First-principles data

[DFT (r2SCAN)] NiRh4IrGa2 [P4/mmm]: states at the Fermi level per eV per atom of its element (Ni 3d) = 0.87, states at the Fermi level per eV per atom of its element (Rh 4d) = 0.64, states at the Fermi level per eV per atom of its element (Ir 5d) = 1.12, states at the Fermi level per eV per atom of its element (Ga 4s) = 0.072, states at the Fermi level per eV per atom of its element (Ga 4p) = 0.19
[DFT (r2SCAN)] TlCuMnS3 [P2_1/m]: states at the Fermi level per eV per atom of its element (Tl 6s) = 0.032, states at the Fermi level per eV per atom of its element (Tl 6p) = 0.12, states at the Fermi level per eV per atom of its element (Cu 3d) = 0.33, states at the Fermi level per eV per atom of its element (Mn 3d) = 0.36, states at the Fermi level per eV per atom of its element (S 3p) = 0.32
[DFT (r2SCAN)] Pd2BiSb [Pbcm]: states at the Fermi level per eV per atom of its element (Pd 4d) = 0.25, states at the Fermi level per eV per atom of its element (Bi 6s) = 0.068, states at the Fermi level per eV per atom of its element (Bi 6p) = 0.45, states at the Fermi level per eV per atom of its element (Sb 5s) = 0.086, states at the Fermi level per eV per atom of its element (Sb 5p) = 0.51
[DFT (r2SCAN)] Sc8Ge3Se4S [R-3m]: states at the Fermi level per eV per atom of its element (Sc 3d) = 0.42, states at the Fermi level per eV per atom of its element (Ge 4s) = 0.001, states at the Fermi level per eV per atom of its element (Ge 4p) = 0.077, states at the Fermi level per eV per atom of its element (Se 4p) = 0.046, states at the Fermi level per eV per atom of its element (S 3p) = 0.035
[DFT (r2SCAN)] Zr2TaC3 [Pnma]: states at the Fermi level per eV per atom of its element (Zr 4d) = 0.23, states at the Fermi level per eV per atom of its element (Ta 5d) = 0.36, states at the Fermi level per eV per atom of its element (C 2p) = 0.16
[DFT (r2SCAN)] Sr2Zn5Sn3 [Ibam]: states at the Fermi level per eV per atom of its element (Sr 4d) = 0.30, states at the Fermi level per eV per atom of its element (Zn 3d) = 0.008, states at the Fermi level per eV per atom of its element (Sn 5s) = 0.030, states at the Fermi level per eV per atom of its element (Sn 5p) = 0.34
[DFT (r2SCAN)] Co2AsTe [P-6m2]: states at the Fermi level per eV per atom of its element (Co 3d) = 0.69, states at the Fermi level per eV per atom of its element (As 4s) = 0.023, states at the Fermi level per eV per atom of its element (As 4p) = 0.34, states at the Fermi level per eV per atom of its element (Te 5s) = 0.015, states at the Fermi level per eV per atom of its element (Te 5p) = 0.26
[DFT (r2SCAN)] Ca4RhCu3 [Pmm2]: states at the Fermi level per eV per atom of its element (Ca 3d) = 0.35, states at the Fermi level per eV per atom of its element (Rh 4d) = 0.52, states at the Fermi level per eV per atom of its element (Cu 3d) = 0.071
[DFT (r2SCAN)] Ti2IrPd [P4/mmm]: states at the Fermi level per eV per atom of its element (Ti 3d) = 1.02, states at the Fermi level per eV per atom of its element (Ir 5d) = 0.21, states at the Fermi level per eV per atom of its element (Pd 4d) = 0.13
[DFT (r2SCAN)] NbV [Pm-3m]: states at the Fermi level per eV per atom of its element (Nb 4d) = 1.25, states at the Fermi level per eV per atom of its element (V 3d) = 1.49
[DFT (r2SCAN)] Hf2Ni3Au [P4mm]: states at the Fermi level per eV per atom of its element (Hf 5d) = 0.37, states at the Fermi level per eV per atom of its element (Ni 3d) = 0.28, states at the Fermi level per eV per atom of its element (Au 5d) = 0.032
[DFT (r2SCAN)] MgAg6Zn5 [Immm]: states at the Fermi level per eV per atom of its element (Ag 4d) = 0.030, states at the Fermi level per eV per atom of its element (Zn 3d) = 0.004
[r²SCAN+rVV10] SrSn6Bi2 [C2/m]: states at the Fermi level per eV per atom of its element (Sr 4d) = 0.19, states at the Fermi level per eV per atom of its element (Sn 5s) = 0.077, states at the Fermi level per eV per atom of its element (Sn 5p) = 0.27, states at the Fermi level per eV per atom of its element (Bi 6s) = 0.021, states at the Fermi level per eV per atom of its element (Bi 6p) = 0.26
[DFT (r2SCAN)] La8IrIn2 [C2/m]: states at the Fermi level per eV per atom of its element (La 5d) = 0.96, states at the Fermi level per eV per atom of its element (La 4f) = 0.12, states at the Fermi level per eV per atom of its element (Ir 5d) = 0.33, states at the Fermi level per eV per atom of its element (In 5s) = 0.018, states at the Fermi level per eV per atom of its element (In 5p) = 0.21
[DFT (r2SCAN)] Ta3Fe [Pm-3n]: states at the Fermi level per eV per atom of its element (Ta 5d) = 0.51, states at the Fermi level per eV per atom of its element (Fe 3d) = 0.78
[DFT (r2SCAN)] Pt9GaAl2 [P4/mmm]: states at the Fermi level per eV per atom of its element (Pt 5d) = 0.77, states at the Fermi level per eV per atom of its element (Ga 4s) = 0.091, states at the Fermi level per eV per atom of its element (Ga 4p) = 0.15, states at the Fermi level per eV per atom of its element (Al 3p) = 0.14
[DFT (r2SCAN)] Sr2AgIn12 [P4/nbm]: states at the Fermi level per eV per atom of its element (Sr 4d) = 0.35, states at the Fermi level per eV per atom of its element (Ag 4d) = 0.048, states at the Fermi level per eV per atom of its element (In 5s) = 0.071, states at the Fermi level per eV per atom of its element (In 5p) = 0.30
[DFT (r2SCAN)] Hf4ZrN6 [Cmcm]: states at the Fermi level per eV per atom of its element (Hf 5d) = 0.41, states at the Fermi level per eV per atom of its element (Zr 4d) = 0.32, states at the Fermi level per eV per atom of its element (N 2p) = 0.082
[DFT (r2SCAN)] YAu2Zn4 [P4_2/mnm]: states at the Fermi level per eV per atom of its element (Y 4d) = 0.82, states at the Fermi level per eV per atom of its element (Au 5d) = 0.050, states at the Fermi level per eV per atom of its element (Zn 3d) = 0.007
[DFT (r2SCAN)] Sc5S6 [C2/m]: states at the Fermi level per eV per atom of its element (Sc 3d) = 0.81, states at the Fermi level per eV per atom of its element (S 3p) = 0.066
[DFT (r2SCAN)] ZnIn8Sn2 [C2/m]: states at the Fermi level per eV per atom of its element (Zn 3d) = 0.006, states at the Fermi level per eV per atom of its element (In 5s) = 0.11, states at the Fermi level per eV per atom of its element (In 5p) = 0.28, states at the Fermi level per eV per atom of its element (Sn 5s) = 0.073, states at the Fermi level per eV per atom of its element (Sn 5p) = 0.35
[DFT (r2SCAN)] RhPd12Cu3 [P4/mmm]: states at the Fermi level per eV per atom of its element (Rh 4d) = 1.63, states at the Fermi level per eV per atom of its element (Pd 4d) = 1.09, states at the Fermi level per eV per atom of its element (Cu 3d) = 0.18
[DFT (r2SCAN)] ZrGaGe [Cmcm]: states at the Fermi level per eV per atom of its element (Zr 4d) = 0.74, states at the Fermi level per eV per atom of its element (Ga 4s) = 0.026, states at the Fermi level per eV per atom of its element (Ga 4p) = 0.29, states at the Fermi level per eV per atom of its element (Ge 4s) = 0.024, states at the Fermi level per eV per atom of its element (Ge 4p) = 0.083
[DFT (r2SCAN)] Ce2PS [I4_1/amd]: states at the Fermi level per eV per atom of its element (Ce 5d) = 0.51, states at the Fermi level per eV per atom of its element (Ce 4f) = 0.45, states at the Fermi level per eV per atom of its element (P 3p) = 0.057, states at the Fermi level per eV per atom of its element (S 3p) = 0.030